First-principles data

DFT (r2SCAN) predicts that an O atom (bonded to 3 In and 1 Ga; 2.56 Å from the defect) at an O vacancy holding two H (charge 0; as two H on metals; the missing O was bonded to 1 In and 2 Ga; nearest metals Ga at 2.0 Å, In at 2.1 Å, Ga at 2.5 Å, In at 3.0 Å and Ga at 3.4 Å) in amorphous In-Ga-Zn oxide (In:Ga:Zn = 2:3:1) (remark: not checked against measurements; a learned potential made the glass; with the core hole its sign may differ) has an initial-state O 1s binding-energy shift (relative to its element's mean in the defect-free film) of 0.37 eV and an initial-state O 1s binding-energy shift (relative to the same atom without the defect) of 0.33 eV.

DFT (r2SCAN) gives an O atom (bonded to 3 In and 1 Zn; 3.97 Å from the defect) at interstitial H (charge -1; as H on metal; nearest metals Zn at 1.8 Å, In at 1.9 Å, Zn at 2.3 Å, Zn at 2.9 Å and In at 3.5 Å) in amorphous In-Zn oxide (In:Zn = 2:1) (remark: not checked against measurements; a learned potential made the glass; usually not the lowest form at this charge; without the cell's charged background, about 0.2 eV higher per unit of positive charge; with the core hole its sign may differ) an initial-state O 1s binding-energy shift (relative to its element's mean in the defect-free film) of -0.65 eV and an initial-state O 1s binding-energy shift (relative to the same atom without the defect) of -0.31 eV.

DFT (r2SCAN) predicts that an O atom (bonded to 1 In and 2 Ga; 3.57 Å from the defect) at interstitial H (charge -1; as a hydroxyl; nearest metals Zn at 2.4 Å, Ga at 2.5 Å, Zn at 2.6 Å, Ga at 2.6 Å and In at 3.1 Å) in amorphous multicomponent oxide with In, Ga and Zn cations in a mole ratio of 1:4:1 (remark: not checked against measurements; a learned potential made the glass; metals trap two of the electrons, and in HSE06 such forms are almost never as stable as charge +1; includes a lasting rearrangement of the glass; without the cell's charged background, about 0.2 eV higher per unit of positive charge; with the core hole its sign may differ) has an initial-state O 1s binding-energy shift (relative to its element's mean in the defect-free film) of -0.30 eV and an initial-state O 1s binding-energy shift (relative to the same atom without the defect) of 0.01 eV.

DFT (r2SCAN) predicts that an O atom (bonded to 3 In and 1 Ga; 3.98 Å from the defect) at interstitial H (charge +1; as a hydroxyl; nearest metals Zn at 2.4 Å, Zn at 2.5 Å, Zn at 2.5 Å, In at 2.6 Å and In at 3.0 Å) in amorphous multicomponent oxide with In, Ga and Zn cations in a mole ratio of 2:1:2 (remark: not checked against measurements; a learned potential made the glass; includes a lasting rearrangement of the glass; without the cell's charged background, about 0.2 eV higher per unit of positive charge; with the core hole its sign may differ) has an initial-state O 1s binding-energy shift (relative to its element's mean in the defect-free film) of -0.20 eV and an initial-state O 1s binding-energy shift (relative to the same atom without the defect) of -0.26 eV.